Relaxed structures from a DFT study of the ligand transfer F* + SiHCl(CH3)2 → Cl* + SiHF(CH3)2, which hands Cl to the added Zn atom (originally bonded to 5 F) on ZnF2(110) with one added ZnF2 unit

They can include metastable forms and reference structures, such as a clean host or a free molecule. Learned potentials proposed many of the starting structures, and made any amorphous part.

A slab (C2ClF98H7SiZn49), relaxed in r2SCAN+rVV10 with the first 40 atoms held:
158
Lattice="13.2354 0 0 6.6177 12.4841 0 0 0 27.5" pbc="T T F"
F 0.038 0 6
F 6.654 0 6
F 6.655 3.121 6
F 13.273 3.121 6
F 6.655 6.242 6
F 13.272 6.242 6
F 6.656 9.364 6
F 13.272 9.363 6
F 4.474 1.561 6.997
F 11.092 1.561 6.997
F 4.474 4.682 6.997
F 11.091 4.682 6.997
F 4.474 7.803 6.997
F 11.091 7.803 6.997
F 11.091 10.924 6.997
F 17.709 10.924 6.997
Zn 6.56 1.561 7.133
Zn 13.178 1.561 7.133
Zn 6.56 4.682 7.133
Zn 13.178 4.682 7.133
Zn 6.56 7.803 7.133
Zn 13.178 7.803 7.133
Zn 6.56 10.924 7.133
Zn 13.178 10.924 7.133
F 2.024 1.561 7.246
F 8.642 1.561 7.245
F 8.642 4.682 7.246
F 15.259 4.682 7.246
F 8.642 7.803 7.246
F 15.259 7.803 7.245
F 8.642 10.924 7.246
F 15.259 10.924 7.246
Zn 3.267 0 7.311
Zn 9.885 0 7.311
Zn 3.267 3.121 7.311
Zn 9.884 3.121 7.311
Zn 9.884 6.242 7.311
Zn 16.502 6.242 7.311
Zn 9.884 9.363 7.311
Zn 16.502 9.363 7.311
F 13.079 6.254 8.545
F 13.079 9.352 8.546
F 13.079 0.001 8.558
F 6.461 3.121 8.558
F 13.079 3.128 8.559
F 6.463 6.245 8.561
F 6.463 9.361 8.561
F 13.079 12.479 8.559
F 10.021 0.001 9.261
F 3.404 3.12 9.262
F 10.022 3.139 9.261
F 3.378 6.247 9.266
F 10.029 6.273 9.285
F 10.028 9.335 9.287
F 16.613 9.358 9.266
F 10.022 12.466 9.262
F 1.318 1.563 10.426
F 7.935 1.56 10.426
F 7.931 4.685 10.449
F 14.56 4.676 10.418
F 7.932 10.922 10.45
F 14.559 10.929 10.419
Zn 3.306 1.562 10.541
Zn 9.923 1.559 10.54
Zn 13.227 6.22 10.511
F 7.937 7.803 10.496
F 14.545 7.803 10.502
Zn 13.227 9.386 10.513
Zn 6.616 0.011 10.568
Zn 6.617 3.123 10.562
Zn 13.234 3.111 10.566
Zn 3.308 4.679 10.553
Zn 9.923 4.698 10.575
Zn 6.615 6.242 10.563
Zn 16.544 7.803 10.557
Zn 6.615 9.364 10.563
Zn 9.923 10.909 10.582
Zn 16.543 10.926 10.554
Zn 6.617 12.483 10.562
F 5.293 1.563 10.673
F 11.91 1.56 10.672
F 5.286 4.677 10.655
F 11.923 4.675 10.669
F 5.287 7.803 10.657
Zn 9.929 7.806 10.671
F 11.948 7.803 10.735
F 11.923 10.931 10.669
F 18.521 10.929 10.653
F 3.198 0.03 11.827
F 9.813 3.094 11.823
F 3.205 3.132 11.858
F 9.85 6.204 11.899
F 16.466 6.241 11.859
F 9.852 9.402 11.905
F 16.467 9.364 11.86
F 16.438 12.475 11.857
F 13.478 6.139 12.53
F 13.476 9.466 12.533
F 0.116 0.016 12.562
F 6.803 0.022 12.572
F 6.735 3.107 12.564
F 13.421 3.1 12.571
F 6.661 6.215 12.563
F 6.662 9.391 12.561
F 11.335 7.801 13.633
Zn 13.382 7.802 13.606
F 11.263 4.602 13.74
F 11.264 11.005 13.741
Zn 3.362 0.03 13.779
Zn 3.311 3.138 13.81
Zn 9.978 3.091 13.771
Zn 3.387 6.237 13.803
Zn 16.623 9.367 13.804
Zn 16.545 12.467 13.809
F 11.204 1.538 13.888
F 4.589 1.585 13.896
F 4.574 4.663 13.942
Zn 9.948 6.211 13.912
F 8.717 7.803 13.855
Zn 9.945 9.398 13.927
F 17.807 10.943 13.935
Zn 6.664 1.549 13.999
Zn 13.281 1.574 13.996
F 8.739 4.584 14.048
Zn 6.684 4.664 13.994
Zn 13.255 4.689 14.007
F 4.592 7.8 13.973
Zn 6.705 7.803 13.975
F 15.368 7.802 14.047
Zn 6.683 10.943 13.995
Zn 13.255 10.917 14.01
F 8.736 11.023 14.044
F 8.749 1.531 14.139
F 2.13 1.591 14.137
F 15.338 4.737 14.162
F 15.338 10.867 14.163
F 13.183 0.021 15.139
F 6.577 3.103 15.142
F 6.641 6.237 15.128
F 13.112 6.435 15.108
F 13.121 9.166 15.113
F 6.624 9.369 15.123
F 13.209 3.154 15.155
F 13.217 12.454 15.155
F 10.419 6.375 15.771
F 10.432 9.228 15.775
Zn 11.737 7.808 15.916
H 8.692 7.578 17.052
H 10.189 4.913 17.654
C 8.807 7.909 18.084
H 8.977 8.985 18.084
Cl 12.079 7.693 18.231
H 7.871 7.708 18.614
C 10.147 5.158 18.715
Si 10.153 6.989 18.939
H 9.219 4.751 19.126
H 10.984 4.682 19.227
H 10.284 7.376 20.363

A slab (C2ClF98H7SiZn49), relaxed in r2SCAN+rVV10 with the first 40 atoms held:
158
Lattice="13.2354 0 0 6.6177 12.4841 0 0 0 27.5" pbc="T T F"
F 0.038 0 6
F 6.654 0 6
F 6.655 3.121 6
F 13.273 3.121 6
F 6.655 6.242 6
F 13.272 6.242 6
F 6.656 9.364 6
F 13.272 9.363 6
F 4.474 1.561 6.997
F 11.092 1.561 6.997
F 4.474 4.682 6.997
F 11.091 4.682 6.997
F 4.474 7.803 6.997
F 11.091 7.803 6.997
F 11.091 10.924 6.997
F 17.709 10.924 6.997
Zn 6.56 1.561 7.133
Zn 13.178 1.561 7.133
Zn 6.56 4.682 7.133
Zn 13.178 4.682 7.133
Zn 6.56 7.803 7.133
Zn 13.178 7.803 7.133
Zn 6.56 10.924 7.133
Zn 13.178 10.924 7.133
F 2.024 1.561 7.246
F 8.642 1.561 7.245
F 8.642 4.682 7.246
F 15.259 4.682 7.246
F 8.642 7.803 7.246
F 15.259 7.803 7.245
F 8.642 10.924 7.246
F 15.259 10.924 7.246
Zn 3.267 0 7.311
Zn 9.885 0 7.311
Zn 3.267 3.121 7.311
Zn 9.884 3.121 7.311
Zn 9.884 6.242 7.311
Zn 16.502 6.242 7.311
Zn 9.884 9.363 7.311
Zn 16.502 9.363 7.311
F 13.08 6.255 8.545
F 13.08 9.352 8.546
F 13.079 0.001 8.558
F 6.462 3.121 8.558
F 13.079 3.128 8.559
F 6.464 6.245 8.562
F 6.464 9.36 8.562
F 13.08 12.479 8.559
F 10.021 0.001 9.262
F 3.405 3.12 9.262
F 10.022 3.138 9.261
F 3.378 6.248 9.266
F 10.029 6.272 9.284
F 10.028 9.335 9.285
F 16.614 9.358 9.266
F 10.022 12.468 9.262
F 1.318 1.563 10.425
F 7.935 1.56 10.427
F 14.561 4.676 10.416
F 14.56 10.929 10.42
Zn 3.307 1.563 10.542
Zn 9.924 1.558 10.541
F 7.931 4.685 10.453
Zn 13.228 6.22 10.511
F 7.937 7.802 10.498
F 14.546 7.804 10.503
Zn 13.227 9.386 10.513
F 7.932 10.922 10.45
Zn 0 -0.001 10.562
Zn 6.617 0.011 10.568
Zn 6.617 3.123 10.562
Zn 13.235 3.111 10.567
Zn 3.309 4.68 10.553
Zn 9.923 4.696 10.575
Zn 6.615 6.242 10.565
Zn 16.545 7.803 10.556
Zn 6.616 9.364 10.564
Zn 9.923 10.911 10.58
Zn 16.544 10.926 10.555
F 5.293 1.563 10.673
F 11.91 1.56 10.672
F 5.287 4.677 10.656
F 11.923 4.675 10.667
F 5.287 7.802 10.657
Zn 9.93 7.805 10.667
F 11.949 7.803 10.734
F 11.923 10.931 10.669
F 18.522 10.929 10.654
F 3.199 0.031 11.827
F 9.815 3.092 11.824
F 3.206 3.133 11.859
F 9.851 6.205 11.895
F 16.468 6.241 11.86
F 9.853 9.403 11.9
F 16.469 9.363 11.861
F 16.44 12.473 11.859
F 13.478 6.138 12.529
F 13.476 9.467 12.534
F 0.114 0.017 12.562
F 6.805 0.021 12.571
F 6.733 3.106 12.564
F 13.42 3.102 12.57
F 6.658 6.215 12.567
F 6.656 9.39 12.563
F 11.337 7.804 13.628
Zn 13.383 7.802 13.604
F 11.263 4.603 13.736
F 11.266 11.006 13.74
Zn 3.363 0.031 13.779
Zn 3.31 3.139 13.811
Zn 9.981 3.091 13.774
Zn 3.385 6.238 13.803
F 8.716 7.805 13.845
Zn 16.626 9.366 13.805
Zn 16.544 12.466 13.81
F 11.205 1.536 13.892
F 4.589 1.586 13.896
F 4.573 4.665 13.944
Zn 9.944 6.21 13.907
Zn 9.946 9.399 13.917
F 17.808 10.943 13.939
Zn 6.665 1.55 14
Zn 13.282 1.572 13.998
F 8.737 4.583 14.038
Zn 6.684 4.663 13.993
Zn 13.253 4.689 14.007
F 4.593 7.799 13.983
Zn 6.707 7.801 13.983
F 15.368 7.804 14.046
Zn 6.684 10.942 13.996
Zn 13.255 10.917 14.01
F 8.736 11.023 14.037
F 8.748 1.532 14.138
F 2.131 1.591 14.138
F 15.338 4.737 14.163
F 15.338 10.866 14.163
F 13.187 0.019 15.14
F 6.574 3.105 15.143
F 6.646 6.233 15.135
F 13.114 6.437 15.107
F 13.118 9.164 15.119
F 6.629 9.369 15.126
F 13.209 3.152 15.153
F 13.218 12.454 15.155
F 10.416 6.381 15.759
F 10.425 9.23 15.768
Zn 11.739 7.811 15.912
H 8.945 8.114 17.08
H 7.902 6.776 17.527
C 8.632 7.491 17.917
H 10.294 5.221 18.144
Cl 11.906 7.617 18.247
Si 10.045 6.574 18.672
H 8.145 8.126 18.658
C 10.031 6.578 20.526
H 9.143 6.044 20.878
H 10.909 6.082 20.941
H 9.986 7.595 20.919

A slab (C2ClF98H7SiZn49), relaxed in r2SCAN+rVV10 with the first 40 atoms held:
158
Lattice="13.2354 0 0 6.6177 12.4841 0 0 0 27.5" pbc="T T F"
F 0.038 0 6
F 6.654 0 6
F 6.655 3.121 6
F 13.273 3.121 6
F 6.655 6.242 6
F 13.272 6.242 6
F 6.656 9.364 6
F 13.272 9.363 6
F 4.474 1.561 6.997
F 11.092 1.561 6.997
F 4.474 4.682 6.997
F 11.091 4.682 6.997
F 4.474 7.803 6.997
F 11.091 7.803 6.997
F 11.091 10.924 6.997
F 17.709 10.924 6.997
Zn 6.56 1.561 7.133
Zn 13.178 1.561 7.133
Zn 6.56 4.682 7.133
Zn 13.178 4.682 7.133
Zn 6.56 7.803 7.133
Zn 13.178 7.803 7.133
Zn 6.56 10.924 7.133
Zn 13.178 10.924 7.133
F 2.024 1.561 7.246
F 8.642 1.561 7.245
F 8.642 4.682 7.246
F 15.259 4.682 7.246
F 8.642 7.803 7.246
F 15.259 7.803 7.245
F 8.642 10.924 7.246
F 15.259 10.924 7.246
Zn 3.267 0 7.311
Zn 9.885 0 7.311
Zn 3.267 3.121 7.311
Zn 9.884 3.121 7.311
Zn 9.884 6.242 7.311
Zn 16.502 6.242 7.311
Zn 9.884 9.363 7.311
Zn 16.502 9.363 7.311
F 13.075 6.254 8.536
F 13.075 9.352 8.537
F 13.08 -0.001 8.559
F 6.463 3.122 8.559
F 13.077 3.125 8.554
F 6.464 6.245 8.565
F 6.464 9.359 8.565
F 13.077 12.48 8.554
F 10.025 0.007 9.26
F 3.408 3.115 9.259
F 10.018 3.15 9.264
F 3.38 6.246 9.265
F 10.025 6.278 9.294
F 10.025 9.327 9.294
F 16.616 9.359 9.265
F 10.019 12.455 9.264
F 1.318 1.556 10.423
F 7.935 1.564 10.423
F 14.562 4.668 10.403
F 14.562 10.937 10.403
Zn 3.307 1.55 10.535
Zn 9.924 1.571 10.536
F 7.931 4.689 10.459
Zn 13.227 6.216 10.49
F 7.939 7.802 10.508
F 14.548 7.803 10.49
Zn 13.226 9.39 10.491
F 7.932 10.917 10.458
Zn 6.616 0.014 10.557
Zn 6.618 3.126 10.564
Zn 13.234 3.106 10.556
Zn 3.31 4.676 10.55
Zn 9.922 4.711 10.594
Zn 6.617 6.244 10.571
Zn 16.546 7.803 10.555
Zn 6.617 9.361 10.571
Zn 9.921 10.894 10.595
Zn 16.546 10.931 10.55
Zn 6.618 12.479 10.564
F 5.294 1.565 10.67
F 11.911 1.556 10.669
F 5.288 4.678 10.661
F 11.921 4.67 10.66
F 5.289 7.802 10.661
Zn 9.93 7.803 10.701
F 11.95 7.803 10.732
F 11.921 10.935 10.662
F 18.524 10.927 10.66
F 3.194 0.023 11.832
F 9.826 0 11.848
F 3.209 3.12 11.847
F 9.811 3.099 11.832
F 9.852 6.207 11.936
F 16.478 6.238 11.854
F 9.852 9.399 11.937
F 16.479 9.368 11.854
F 13.472 6.125 12.49
F 13.472 9.48 12.492
F 0.124 0.007 12.568
F 6.796 0.034 12.559
F 6.741 3.114 12.568
F 13.413 3.087 12.558
F 6.667 6.224 12.577
F 6.665 9.381 12.575
Zn 13.372 7.802 13.53
F 11.345 7.803 13.626
F 11.264 4.604 13.748
Zn 3.35 0.016 13.782
Zn 3.322 3.123 13.795
Zn 9.969 3.105 13.783
Zn 3.393 6.232 13.8
Zn 16.631 9.375 13.8
F 11.264 11.001 13.751
Zn 16.555 12.483 13.797
F 4.59 1.568 13.893
F 11.207 1.552 13.894
F 4.571 4.653 13.945
F 8.729 7.801 13.929
F 17.807 10.954 13.947
Zn 6.665 1.554 14.001
Zn 13.283 1.568 14
Zn 6.686 4.669 14.005
Zn 13.257 4.669 13.963
Zn 9.975 6.222 13.986
F 4.579 7.804 14.009
Zn 6.708 7.802 14.001
F 15.359 7.803 13.979
Zn 9.974 9.383 13.987
Zn 6.686 10.938 14.005
Zn 13.257 10.936 13.965
F 8.749 1.54 14.134
F 2.132 1.583 14.132
F 8.744 4.609 14.085
F 15.336 4.716 14.092
F 15.336 10.887 14.097
F 8.744 10.997 14.084
F 13.175 6.427 15.043
F 13.171 9.178 15.046
F 13.189 0.019 15.144
F 6.567 3.104 15.144
F 13.237 3.156 15.145
F 6.573 6.234 15.138
F 6.583 9.372 15.136
F 13.238 12.45 15.146
F 10.545 6.397 15.824
F 10.542 9.207 15.825
Zn 11.849 7.803 15.95
H 15.196 6.174 16.03
H 15.198 9.393 16.028
H 3.575 6.265 16.815
H 16.816 9.29 16.805
C 15.727 6.239 16.981
C 15.733 9.326 16.977
H 15.505 10.228 17.546
H 15.489 5.339 17.55
Si 15.208 7.785 17.853
Cl 13.063 7.792 18.015
H 15.567 7.786 19.286

A slab (C2ClF98H7SiZn49), relaxed in r2SCAN+rVV10 with the first 40 atoms held:
158
Lattice="13.2354 0 0 6.6177 12.4841 0 0 0 27.5" pbc="T T F"
F 0.038 0 6
F 6.654 0 6
F 6.655 3.121 6
F 13.273 3.121 6
F 6.655 6.242 6
F 13.272 6.242 6
F 6.656 9.364 6
F 13.272 9.363 6
F 4.474 1.561 6.997
F 11.092 1.561 6.997
F 4.474 4.682 6.997
F 11.091 4.682 6.997
F 4.474 7.803 6.997
F 11.091 7.803 6.997
F 11.091 10.924 6.997
F 17.709 10.924 6.997
Zn 6.56 1.561 7.133
Zn 13.178 1.561 7.133
Zn 6.56 4.682 7.133
Zn 13.178 4.682 7.133
Zn 6.56 7.803 7.133
Zn 13.178 7.803 7.133
Zn 6.56 10.924 7.133
Zn 13.178 10.924 7.133
F 2.024 1.561 7.246
F 8.642 1.561 7.245
F 8.642 4.682 7.246
F 15.259 4.682 7.246
F 8.642 7.803 7.246
F 15.259 7.803 7.245
F 8.642 10.924 7.246
F 15.259 10.924 7.246
Zn 3.267 0 7.311
Zn 9.885 0 7.311
Zn 3.267 3.121 7.311
Zn 9.884 3.121 7.311
Zn 9.884 6.242 7.311
Zn 16.502 6.242 7.311
Zn 9.884 9.363 7.311
Zn 16.502 9.363 7.311
F 13.084 6.25 8.543
F 13.079 9.356 8.543
F 13.08 0.003 8.561
F 6.457 3.119 8.553
F 13.077 3.125 8.561
F 6.461 6.244 8.557
F 6.46 9.365 8.561
F 13.079 12.481 8.556
F 10.02 0.016 9.265
F 3.401 3.116 9.264
F 10.02 3.127 9.271
F 3.378 6.246 9.267
F 10.033 6.263 9.273
F 10.031 9.352 9.287
F 16.614 9.358 9.265
F 10.013 12.459 9.271
F 1.319 1.56 10.437
F 7.934 1.566 10.441
F 7.924 4.676 10.449
F 14.56 4.673 10.419
F 14.557 10.932 10.417
Zn 3.303 1.552 10.546
Zn 13.231 6.221 10.508
F 7.936 7.813 10.467
F 14.548 7.803 10.491
Zn 13.229 9.384 10.509
F 7.935 10.922 10.455
Zn 16.545 10.927 10.542
Zn 6.615 0.012 10.555
Zn 9.924 1.569 10.579
Zn 6.607 3.122 10.55
Zn 13.233 3.111 10.566
Zn 3.309 4.676 10.554
Zn 9.92 4.68 10.575
Zn 6.621 6.249 10.55
Zn 9.932 7.826 10.639
Zn 16.545 7.801 10.561
Zn 6.616 9.365 10.565
Zn 9.921 10.906 10.61
Zn 6.617 12.48 10.563
F 5.287 1.559 10.661
F 11.915 1.559 10.689
F 5.286 4.683 10.654
F 11.924 4.677 10.676
F 5.286 7.807 10.651
F 11.95 7.802 10.707
F 11.92 10.93 10.675
F 18.524 10.928 10.661
F 9.803 6.225 11.826
F 16.438 12.463 11.85
F 3.216 0.026 11.86
F 3.21 3.125 11.862
F 9.834 3.102 11.878
F 16.468 6.235 11.863
F 9.845 9.397 11.934
F 16.463 9.365 11.857
F 13.504 6.149 12.528
F 6.652 6.251 12.549
F 13.456 9.463 12.525
F 6.772 0.028 12.56
F 6.693 3.106 12.554
F 13.438 3.108 12.574
F 6.695 9.376 12.567
F 6.768 12.483 12.566
F 11.311 7.748 13.509
Zn 13.329 7.807 13.625
F 11.271 4.681 13.686
Zn 3.358 0.007 13.811
Zn 3.305 3.128 13.812
Zn 3.369 6.24 13.81
Zn 10.003 6.253 13.808
Zn 16.612 9.363 13.804
F 11.272 10.973 13.836
Zn 16.582 12.471 13.796
F 11.219 1.542 13.856
F 4.585 1.576 13.94
Zn 9.97 3.123 13.867
F 4.561 4.657 13.934
Zn 6.668 4.682 13.928
F 8.722 4.697 13.923
F 17.824 10.931 13.925
Zn 6.67 1.568 14
Zn 13.277 1.579 13.988
Zn 13.266 4.71 13.981
F 4.578 7.8 13.975
Zn 6.704 7.805 13.99
F 8.743 7.765 13.959
F 15.342 7.796 14.043
Zn 10.021 9.342 13.989
Zn 6.706 10.935 14
Zn 13.29 10.962 13.967
F 8.746 1.514 14.087
F 2.124 1.583 14.145
F 15.355 10.885 14.138
F 8.778 10.962 14.118
F 15.33 4.732 14.182
F 13.2 0.025 15.131
F 6.662 3.143 15.126
F 13.152 3.18 15.141
F 6.601 6.219 15.116
F 12.995 6.463 15.105
F 13.2 9.236 15.088
F 6.616 9.366 15.125
F 13.234 12.477 15.148
H 10.035 3.375 15.733
F 10.563 8.839 15.788
F 10.284 5.85 15.935
Zn 12.188 8.039 16.357
Si 10.035 4.467 16.798
H 7.636 4.934 16.83
H 12.399 4.1 17.273
C 8.375 4.597 17.558
H 8.052 3.63 17.949
C 11.489 4.178 17.87
Cl 12.806 7.568 18.319
H 11.359 3.24 18.415
H 8.402 5.313 18.384
H 11.611 4.991 18.588

A slab (C2ClF98H7SiZn49), relaxed in r2SCAN+rVV10 with the first 40 atoms held:
158
Lattice="13.2354 0 0 6.6177 12.4841 0 0 0 27.5" pbc="T T F"
F 0.038 0 6
F 6.654 0 6
F 6.655 3.121 6
F 13.273 3.121 6
F 6.655 6.242 6
F 13.272 6.242 6
F 6.656 9.364 6
F 13.272 9.363 6
F 4.474 1.561 6.997
F 11.092 1.561 6.997
F 4.474 4.682 6.997
F 11.091 4.682 6.997
F 4.474 7.803 6.997
F 11.091 7.803 6.997
F 11.091 10.924 6.997
F 17.709 10.924 6.997
Zn 6.56 1.561 7.133
Zn 13.178 1.561 7.133
Zn 6.56 4.682 7.133
Zn 13.178 4.682 7.133
Zn 6.56 7.803 7.133
Zn 13.178 7.803 7.133
Zn 6.56 10.924 7.133
Zn 13.178 10.924 7.133
F 2.024 1.561 7.246
F 8.642 1.561 7.245
F 8.642 4.682 7.246
F 15.259 4.682 7.246
F 8.642 7.803 7.246
F 15.259 7.803 7.245
F 8.642 10.924 7.246
F 15.259 10.924 7.246
Zn 3.267 0 7.311
Zn 9.885 0 7.311
Zn 3.267 3.121 7.311
Zn 9.884 3.121 7.311
Zn 9.884 6.242 7.311
Zn 16.502 6.242 7.311
Zn 9.884 9.363 7.311
Zn 16.502 9.363 7.311
F 13.083 6.25 8.544
F 13.084 9.355 8.544
F 13.073 0.006 8.555
F 6.464 3.119 8.563
F 13.08 3.126 8.558
F 6.459 6.241 8.56
F 6.458 9.361 8.556
F 13.076 12.482 8.564
F 3.413 0.011 9.259
F 10.017 0.025 9.266
F 3.4 3.116 9.266
F 10.006 3.14 9.285
F 10.031 6.233 9.287
F 3.377 6.25 9.268
F 10.045 9.326 9.261
F 16.616 9.357 9.264
F 1.324 1.554 10.438
F 14.56 4.672 10.424
F 7.931 10.933 10.404
F 14.554 10.93 10.415
F 7.932 1.562 10.469
F 7.933 4.683 10.473
Zn 13.229 6.222 10.507
F 7.94 7.796 10.455
F 14.547 7.806 10.502
Zn 13.236 9.386 10.515
Zn 9.92 10.925 10.508
Zn 16.546 10.931 10.535
Zn 6.614 0.007 10.572
Zn 3.307 1.563 10.569
Zn 9.921 1.582 10.595
Zn 6.615 3.125 10.566
Zn 13.231 3.108 10.552
Zn 3.31 4.679 10.552
Zn 9.92 4.686 10.645
Zn 6.618 6.244 10.561
Zn 9.935 7.771 10.62
Zn 16.548 7.804 10.565
Zn 6.626 9.362 10.554
Zn 19.844 12.48 10.557
F 5.29 1.562 10.68
F 11.913 1.556 10.681
F 5.287 4.683 10.659
F 11.924 4.675 10.683
F 5.29 7.807 10.662
F 11.949 7.809 10.7
F 11.914 10.919 10.668
F 18.528 10.921 10.659
F 9.777 9.411 11.798
F 9.848 12.476 11.847
F 16.43 12.455 11.843
F 3.217 3.13 11.867
F 9.847 3.11 11.914
F 9.847 6.236 11.925
F 16.464 6.236 11.86
F 16.459 9.37 11.853
F 13.457 6.155 12.522
F 6.716 3.121 12.569
F 13.426 3.089 12.553
F 6.692 6.248 12.561
F 6.725 9.376 12.553
F 13.472 9.479 12.552
F 6.78 12.464 12.558
F 13.348 12.465 12.579
F 11.303 7.903 13.466
Zn 13.323 7.805 13.626
Zn 9.974 9.373 13.74
Zn 3.345 0.004 13.797
F 11.225 1.512 13.813
Zn 3.344 3.12 13.819
F 11.289 4.684 13.827
Zn 3.38 6.231 13.807
Zn 16.604 9.357 13.801
Zn 16.561 12.465 13.796
F 4.592 1.549 13.924
Zn 9.983 3.121 13.917
Zn 13.294 4.639 13.942
F 4.589 4.658 13.943
F 4.576 7.795 13.948
F 11.228 10.915 13.908
F 17.806 10.93 13.901
Zn 6.676 1.536 13.995
F 8.725 1.494 14.028
Zn 13.27 1.546 13.989
Zn 6.719 4.675 13.982
Zn 10.052 6.293 13.98
Zn 6.698 7.8 13.983
F 15.339 7.801 14.036
F 8.756 7.874 13.998
Zn 6.676 10.922 13.985
Zn 13.274 10.896 14.039
F 2.135 1.572 14.115
F 8.775 4.719 14.056
F 15.357 4.709 14.138
F 8.769 10.939 14.106
F 15.337 10.858 14.183
F 6.642 3.105 15.132
F 13.227 3.128 15.132
F 6.61 6.238 15.12
F 13.214 6.365 15.085
F 12.982 9.12 15.128
F 6.573 9.362 15.115
F 19.836 12.477 15.131
F 13.202 12.441 15.159
F 10.61 6.887 15.771
F 10.091 2.952 15.964
Zn 12.283 7.557 16.411
H 12 4.856 16.841
H 8.755 5.656 16.83
H 7.673 4.282 17.109
Si 10.002 3.629 17.484
C 8.574 4.787 17.463
C 11.666 4.375 17.764
H 12.41 3.619 18.019
H 9.75 2.451 18.345
Cl 12.886 8.01 18.372
H 8.382 5.151 18.476
H 11.646 5.129 18.553

A slab (ClF97Zn49), relaxed in r2SCAN+rVV10 with the first 40 atoms held:
147
Lattice="13.2354 0 0 6.6177 12.4841 0 0 0 27.5" pbc="T T F"
F 0.038 0 6
F 6.654 0 6
F 6.655 3.121 6
F 13.273 3.121 6
F 6.655 6.242 6
F 13.272 6.242 6
F 6.656 9.364 6
F 13.272 9.363 6
F 4.474 1.561 6.997
F 11.092 1.561 6.997
F 4.474 4.682 6.997
F 11.091 4.682 6.997
F 4.474 7.803 6.997
F 11.091 7.803 6.997
F 11.091 10.924 6.997
F 17.709 10.924 6.997
Zn 6.56 1.561 7.133
Zn 13.178 1.561 7.133
Zn 6.56 4.682 7.133
Zn 13.178 4.682 7.133
Zn 6.56 7.803 7.133
Zn 13.178 7.803 7.133
Zn 6.56 10.924 7.133
Zn 13.178 10.924 7.133
F 2.024 1.561 7.246
F 8.642 1.561 7.245
F 8.642 4.682 7.246
F 15.259 4.682 7.246
F 8.642 7.803 7.246
F 15.259 7.803 7.245
F 8.642 10.924 7.246
F 15.259 10.924 7.246
Zn 3.267 0 7.311
Zn 9.885 0 7.311
Zn 3.267 3.121 7.311
Zn 9.884 3.121 7.311
Zn 9.884 6.242 7.311
Zn 16.502 6.242 7.311
Zn 9.884 9.363 7.311
Zn 16.502 9.363 7.311
F 13.085 6.25 8.545
F 13.082 9.357 8.544
F 13.079 0.003 8.561
F 6.454 3.116 8.554
F 13.076 3.126 8.564
F 6.459 6.246 8.557
F 6.458 9.365 8.56
F 13.078 12.481 8.556
F 10.02 0.006 9.267
F 3.404 3.115 9.265
F 10.032 3.11 9.259
F 3.381 6.244 9.267
F 10.042 6.284 9.264
F 10.033 9.357 9.287
F 16.616 9.357 9.267
F 10.016 12.463 9.273
F 1.317 1.564 10.444
F 7.941 1.566 10.437
F 7.929 4.673 10.404
F 14.559 4.673 10.42
F 14.559 10.934 10.424
Zn 9.92 4.683 10.506
Zn 13.236 6.22 10.518
F 7.943 7.812 10.462
F 14.547 7.8 10.497
Zn 13.232 9.383 10.51
F 7.936 10.922 10.452
Zn 6.615 0.013 10.553
Zn 3.304 1.553 10.553
Zn 9.926 1.558 10.572
Zn 6.611 3.124 10.558
Zn 13.233 3.115 10.576
Zn 3.311 4.674 10.56
Zn 6.627 6.245 10.555
Zn 9.935 7.835 10.645
Zn 16.549 7.799 10.564
Zn 6.618 9.364 10.564
Zn 9.922 10.905 10.615
Zn 16.546 10.926 10.556
Zn 6.619 12.481 10.565
F 5.292 1.565 10.674
F 11.912 1.559 10.69
F 5.291 4.683 10.665
F 11.916 4.683 10.671
F 5.293 7.801 10.664
F 11.946 7.799 10.702
F 11.922 10.93 10.678
F 18.526 10.927 10.665
F 9.837 3.132 11.842
F 9.777 6.191 11.804
F 3.215 0.019 11.86
F 3.2 3.124 11.863
F 16.462 6.236 11.86
F 9.84 9.391 11.944
F 16.46 9.367 11.856
F 16.447 12.477 11.866
F 13.468 6.129 12.545
F 13.447 9.454 12.522
F 0.148 0.005 12.563
F 6.785 0.037 12.554
F 6.763 3.126 12.559
F 13.384 3.13 12.582
F 6.726 6.228 12.55
F 6.716 9.371 12.562
F 11.294 7.715 13.463
Zn 13.316 7.8 13.635
Zn 9.976 0 13.821
Zn 3.31 3.126 13.819
Zn 9.955 3.123 13.796
Zn 3.376 6.242 13.812
Zn 9.982 6.238 13.751
Zn 16.607 9.368 13.808
F 11.276 10.958 13.84
Zn 9.978 12.479 13.814
F 4.587 1.566 13.905
F 11.21 1.583 13.887
F 4.566 4.656 13.896
F 11.228 4.687 13.894
F 4.578 7.809 13.938
F 17.826 10.937 13.914
Zn 6.667 1.57 14.002
Zn 13.287 1.587 13.997
Zn 6.674 4.682 13.983
F 8.757 7.738 13.999
Zn 6.701 7.807 13.987
F 15.339 7.796 14.027
Zn 10.044 9.324 14.012
Zn 6.713 10.936 13.998
Zn 13.299 10.965 13.954
F 8.76 1.547 14.114
F 2.131 1.573 14.125
F 8.767 4.674 14.1
Zn 13.271 4.723 14.055
F 8.792 10.939 14.126
F 15.361 10.9 14.127
F 15.339 4.735 14.179
F 13.196 0.023 15.118
F 6.607 3.128 15.126
F 6.558 6.24 15.108
F 12.979 6.479 15.115
F 13.214 9.252 15.073
F 6.619 9.368 15.115
F 13.236 12.474 15.135
F 13.207 3.165 15.152
F 10.624 8.736 15.78
Zn 12.286 8.105 16.445
Cl 13.043 7.617 18.331
